When a parallel bilayer of CdI2-type CaCl2 on InSe in AbbA AbC stacking (stacking written from the bottom layer up, anion sites capitalized, lattice mismatch fully accommodated by strain) is calculated with optB86b-vdW (remark: not checked against measurements; sensitive to the choice of valence shells), the ΔE_stack (reference: AbbA BcA) is 70.21 meV per unit cell and the interlayer distance between facing atomic planes is 3.749 Å.
We ran LDA on a parallel bilayer of HfS2 on GaS midway between AbbA BcA and AbbA CaB stacking (stacking written from the bottom layer up, anion sites capitalized, lattice mismatch fully accommodated by strain) (remark: not checked against measurements) and found that its ΔE_stack (reference: AbbA BcA) is 21.19 meV per unit cell, its interlayer distance between facing atomic planes is 3.049 Å and its potential step ΔV (upper minus lower vacuum) is -51.1 mV.